Simulation summary

Formula & Space group & System & Theory & Remark & Result \\
\hline
Fr2NiCl6 & Fm-3m & - & PET-MAD-S 1.6 (machine-learned potential) & without LO-TO splitting & highest phonon wavenumber at q = 0 (without LO–TO splitting) 337 cm-1 \\
Co3Sn2 & R-3m & neutral V_Sn center (6-fold site), 30-atom cell, Co-rich & PBEsol & - & formation enthalpy 2.37 eV \\
TiCo2Pt & P4/mmm & neutral Co_Pt center, 32-atom cell, from the pure elements & r2SCAN+rVV10 & doubtful: the cells may be in different spin or electronic states, so their differences needn't come from the stated change & formation enthalpy -0.75 eV \\
Ga2Al2N3P & R3m & neutral N_P center, 32-atom cell & PBEsol & - & mean outward NN displacement Δr around the defect -0.249 Å; maximum host-atom displacement 0.337 Å \\
Zr6PtPd (100) & I4/mmm & 4.7 Å film & r2SCAN & - & surface energy per unit area 1.58 J m⁻² \\
B2 PdCu & - & Rh_Pd center, 1 in 16 & r2SCAN & - & cell parameter a 2.977 Å; ⟨d_NN⟩ (dopant site, 8-fold coordination) 2.564 Å; volume change per atom -0.239 % \\
NbMoN & P4/nmm & (100) surface, 12.3 Å film & optB88-vdW & doubtful: it includes the strain energy of another functional's geometry & surface energy per unit area 3.26 J m⁻² \\
ordered AgAlS0.5Te1.5 & C2 & - & HSE06 & - & cell volume per atom 28.2 Å^3/atom \\
LaPt3Al2 (110) & Cmcm & 6.3 Å film & HSE06 & - & WF 3.69 eV \\
Ag2HfCl6 & - & sheet & r2SCAN & - & valence band maximum below the vacuum level 7.12 eV \\
niobium gallium carbide MAX phase & P6_3/mmc & Au_Nb center, 1 in 16 & r2SCAN & - & N(E) within ~0.4 eV of E_F 0.394 states/eV per atom \\
ordered GaAs0.8Sb0.2 (100) & I-4 & 9.1 Å film & sX-LDA & - & valence band maximum below the vacuum level 4.95 eV \\
Hg3ZnTe4 & R3m & - & HSE06 & doubtful: it includes the strain energy of another functional's geometry & formation energy from the elements -0.35 eV per atom \\
SrBi2O4 & R-3m & atomically thin sheet, 1 layer & HSE06+D3 & - & valence band maximum below the vacuum level 4.99 eV \\
MnRh2Ga (110) & Fm-3m & 6.3 Å film & r2SCAN & - & N(E) within ~0.2 eV of E_F 0.601 states/eV per atom; largest single-site spin moment (m_max) 4.220 μB \\
YMn4Si2 & Cmmm & - & r2SCAN & - & cell volume per atom 13.7 Å^3/atom \\
Ga4Al8P11Se & Cm & - & HSE06 & - & computed maximum gap around the Fermi energy 1.934 eV; computed E_LUMO − E_HOMO 0.000 eV \\
RuB & P-6m2 & Pb substituting for Ru, 1 in 18 & MACE-MPA-0 (machine-learned potential) & - & substitutional energy 4.66 eV \\
AgCu5 (010) & Amm2 & 6.6 Å film & r2SCAN & - & N(E) within ~0.2 eV of E_F 0.267 states/eV per atom \\
ordered ScPtGa1.5Al0.5 (010) & Cm & 4.2 Å film & PBEsol & - & surface energy per unit area 1.66 J m⁻² \\
cubic zinc peroxide & - & As_O center, 1 in 32 & r2SCAN & - & cell parameter a 4.929 Å; d_avg (doped site to nearest atom) 1.801 Å; volume change per atom 3.505 % \\
Sc2CuS (001) & Cmcm & 11.2 Å film & PBEsol & - & WF 3.35 eV \\
V2Fe3Si (10-10) & P6_3/mmc & 8.0 Å film & r2SCAN & doubtful & WF 4.51 eV \\
α-lead dioxide & - & Ga_Pb center, 1 in 8 & LDA & doubtful: it includes the strain energy of another functional's geometry & substitutional energy -0.50 eV \\